{"compound": "SrZrPd2", "space_group": "P4/mmm", "method": "v2-sregTM", "density of states within about 0.2 eV of the Fermi level [states/eV per atom]": 0.632, "mean Fermi velocity [10⁵ m/s]": 4.127}
{"compound": "ordered In2Sb0.5P0.5Bi", "space_group": "I-4, no. 82", "system": "+3% biaxial strain in the (001) plane", "method": "r2SCAN", "lowest optical phonon at the zone centre (negative if imaginary) [cm⁻¹]": 35.16}